First-principles data

## cubic Co2 Sn1 Zn1 [Fm3̄m]
DFT-r2SCAN results
volume: 13.2 Å^3/atom

## cubic Ni2 Sn1 Ta1 [Fm3̄m]
DFT-PBEsol results
volume: 14.3 Å^3/atom